DFT results

With RPBE//rev-vdW-DF2, we obtain for the reaction CCHCH(O)CHCHC* + O* → CCHCHC(O)CHC* + OH* on Ru(10-15) (remark: a much lower path may exist) an activation barrier from the separately adsorbed reactants of 2.07 eV.
With r2SCAN+rVV10//rev-vdW-DF2, we obtain for the surface reaction Mo(C2H5)I3(ads) + H(ads) → MoI3(ads) + C2H6(ads) on Mo(110) (remark: the same calculation in rev-vdW-DF2 missed its lab check; further bonds break past the saddle) an activation barrier from the separately adsorbed reactants of 0.94 eV.
With rev-vdW-DF2, we obtain for the reaction Rh(C2H4)2(Cp)* + O* → Rh(cyclo[CCHCHCHCH])(C2H4)2* + OH* on Rh(111) precovered with 5.1 O per nm² (1.57 nm² surface supercell) (remark: this method missed its lab check on clean surfaces' barriers) an activation barrier from the separately adsorbed reactants of 1.03 eV.
With r2SCAN+rVV10//rev-vdW-DF2, we obtain for the reaction H2O* + O* → 2 OH* on Ir(111) (remark: the same calculation in rev-vdW-DF2 missed its lab check; the top lies below the separated reactants or products) an activation barrier from the separately adsorbed reactants of 0.30 eV.